First-principles data

electron-impact cracking of SeOCl$_{2}$ gas to SeCl$_{2}$⁺ + O + 2e⁻; B2GP-PLYP-D3(BJ)//ωB97X-D3(BJ) (remark: not checked against measurements); thermochemical reaction threshold ΔE(0 K) 12.86 eV
gas-phase oxidative addition Ru(PhEt) + CH3OH → RuH(CH3O)(PhEt), PhEt: ethylbenzene; ωB97X-V; q(Ru) (Hirshfeld, reactant 1) 0.20 e
P21/c Hf$_{0.5}$Zr$_{0.5}$O$_{2}$ with 18.8% of the cations replaced by Ge, fully relaxed Hf$_{13}$Zr$_{13}$Ge$_{6}$O$_{64}$ supercell, one special quasi-random structure; r2SCAN+rVV10 (remark: not checked against measurements; the monoclinic phase is strongly distorted); mean electronic dielectric constant 4.62
Ta((CH3)3CN)(HN(CH3)2)(N(CH3)2)N adsorbed on N-terminated ε-TaN(10-11); RPBE//rev-vdW-DF2 (remark: the same calculation in rev-vdW-DF2 missed its lab check); formation energy taking Ta(s), CH$_{4}$(g), NH$_{3}$(g) and H$_{2}$(g) as the reference states 5.24 eV
single Sn atom on suspended single-layer GaS with one V_S in the top face; HSE06+rVV10 on r2SCAN+rVV10 geometries (remark: not checked against measurements; from below, a trap on the path costs more to leave; assumes that the spin changes freely); permeation barrier through the sheet from the upper side, relative to the adsorption site where the atom lands 2.63 eV; penetration barrier from below, relative to the landing site 1.18 eV
bixbyite indium sesquioxide, N$_{\mathrm{O}}$-Si$_{\mathrm{In}}$ associate, charge +1, spin 1/2, on the In site with 6 O at a mean 2.19 Å, about C1 symmetry, nucleus: In with 1 N at 2.12 Å and 4 O at 2.17 to 2.22 Å, 2.12 Å from the atom with the most spin; PBEsol on HSE06 geometries (remark: this charge is never the stable one; the isotropic part lacks core polarization); isotropic part of the ¹¹⁵In hyperfine interaction -263 MHz; ¹¹⁵In anisotropic HF coupling A$_{aniso}$ (A∥ = A$_{iso}$ + 2A_aniso) -2.35 MHz
baddeleyite-type hafnium dioxide, point defect Al$_{\mathrm{i}}$; DFT (r2SCAN) (remark: this charge state isn't settled); aluminum Bader net charge at a total defect charge of -1 1.74 e
gaseous SiCl3(OH)⁺, doublet, cation of: trichloro(hydroxy)silane; ωB97X-D3(BJ); ZPE correction 0.529 eV; smallest harmonic wavenumber 112 cm^-1; highest harmonic frequency ω$_{max}$ 3874 cm^-1